Simulation summary

Compound & Symmetry & System & Theory & Result \\
\hline
SrCa₅Se₆ & C2/m, No. 12 & p-type transport & r2SCAN with spin–orbit coupling & thermopower at room temperature for a doping level of 1e+18 cm⁻³ 489 μV K⁻¹; thermopower at room temperature for a doping level of 1e+19 cm⁻³ 293 μV K⁻¹; thermopower at room temperature for a doping level of 1e+20 cm⁻³ 122 μV K⁻¹; thermopower at room temperature for a doping level of 1e+21 cm⁻³ 34 μV K⁻¹ \\
CuInSnSe4 & I-4 & at 600 K & r2SCAN+rVV10 & 3rd-order/2nd-order force ratio in percent for thermal displacements with classical statistics 29; percentage share of four-phonon interactions in the scattering of heat-conducting phonons 23; percent of lattice heat conduction due to interband phonon tunneling 6 \\
indium monosulfide & P-6m2, No. 187 & - & r2SCAN with spin–orbit coupling & 900 K thermoelectric power (TEP) without doping -300 μV K⁻¹ \\
In₄AsP₃ & P-43m, No. 215 & CB electrons & HSE06 with spin–orbit coupling & thermopower at 900 K for a doping level of 1e+18 cm⁻³ -315 μV K⁻¹; thermopower at 900 K for a doping level of 1e+19 cm⁻³ -144 μV K⁻¹ \\
LaCr₄Se₈ & R-3m, No. 166 & at 600 K & DFT (r2SCAN) & phonon frequency at which cumulative κ_lat reaches 50% of the total 40 1/cm; phonon frequency at which cumulative κ_lat reaches 90% of the total 92 1/cm \\
FeSn₂(CN)₆ & P-3, No. 147 & - & r2SCAN+rVV10 & maximum phonon frequency 2189 1/cm; average phonon frequency 557 1/cm; Debye characteristic temperature from the first moment of the phonon spectrum 1069 K; width of the largest phonon bandgap 1444 1/cm; ZPE 103.6 meV per atom; c_V(298 K) 0.575 kJ/(kg K) \\
pyrochlore Y2Ge2O7 & Fd-3m & holes & HSE06 with spin–orbit coupling & thermopower at 900 K for a doping level of 1e+18 cm⁻³ 853 μV K⁻¹; thermopower at 900 K for a doping level of 1e+19 cm⁻³ 655 μV K⁻¹; thermopower at 900 K for a doping level of 1e+20 cm⁻³ 456 μV K⁻¹; thermopower at 900 K for a doping level of 1e+21 cm⁻³ 256 μV K⁻¹ \\
YScCr₂O₆ & R3, No. 146 & - & r2SCAN+U and HSE06 & k²_max (thickness-shear mode) 9.6 %; thin-film piezo coefficient e31f (max.) 0.97 C/m²; maximum piezoelectric energy-harvesting figure of merit (FOM) 6.7 GPa \\
SrYAgSeS2 & Cmcm & - & r2SCAN with spin–orbit coupling & intrinsic carrier concentration n_i at T = 900 K 9e+14 per cm³ \\
Cs2UO2Br4 & P21/c & - & r2SCAN+rVV10 & single-axis rms displacement u_rms (Cs, 0 K) 0.052 Å; single-axis rms displacement u_rms (U, 0 K) 0.037 Å; single-axis rms displacement u_rms (O, 0 K) 0.072 Å; single-axis rms displacement u_rms (Br, 0 K) 0.058 Å \\
Pt & Fm-3m & at 300 K & DFT (r2SCAN) & phonon frequency at which cumulative κ_lat reaches 50% of the total 89 1/cm; phonon frequency at which cumulative κ_lat reaches 90% of the total 138 1/cm \\
BaSrZnWO₆ & F-43m, No. 216 & - & hybrid DFT (HSE06) & optical permittivity ε_opt 4.23; n 2.06; birefringence Δn 0.000; reflectivity below the band gap 0.119; optical polarizability 16.1 Å³ per formula unit \\